{"compound": "B3S4Br", "space_group": "No. 152", "method": "hybrid DFT (HSE06)", "theoretical minimum vertical gap between the valence and conduction bands [eV]": 3.96, "theoretical SOC-corrected band gap [eV]": 3.96}
{"compound": "Ba2Sc2B4O11", "space_group": "No. 14", "method": "DFT (r2SCAN)", "density [g/cm3]": 4.15, "formation energy with respect to competing phases [meV/atom]": 27, "cohesive energy [eV per atom]": 6.72}